compound  symmetry  functional  calculated VBM–CBM gap [eV]
orthorhombic barium germanate  -  HSE  5.5
Ca<sub>3</sub>SnH<sub>2</sub>  Cmcm  GW (G0W0@r2SCAN)  0.9
Na2MnGa2O6  C2/m  HSE  4.2
YCoPdSi<sub>2</sub>  I-4m2  HSE  0.0